First-principles data

r²SCAN run on NbCu₂ (space group P6/mmm, no. 191), in the unit cell of NbAu₂ finished: mean distance to the nearest neighbour = 2.709 Å, mean distance from the Cu site to its 11 nearest neighbours = 2.881 Å
r²SCAN run on VZn₂ (space group P6/mmm, no. 191), in the unit cell of VCu₂ finished: density of states within about 0.2 eV of the Fermi level = 0.595 states/eV per atom, mean Fermi velocity = 4.082 10⁵ m/s, spin polarisation near the Fermi level = 35.26 %, largest spin moment on one atom = 1.434 μB, Drude plasma energy (mean over directions) = 5.029 eV, Drude plasma energy (in the basal plane) = 3.596 eV